Computed values

Si at the Σ7 (321)[-111] symmetric tilt grain boundary in bcc W (most stable site, one solute atom per 0.94 nm²) was studied in r2SCAN meta-GGA, where its shortest Si-W distance from the solute equals 2.53 Å, its Bader charge of the Si solute equals -0.50 e and its Voronoi volume of the Si solute equals 15.3 Å³.